Calculated properties

Task: estimate the PBE result for Sr2BiAsO6 (space group I4/m).
Answer: E$_{f}$ -1.9 eV/atom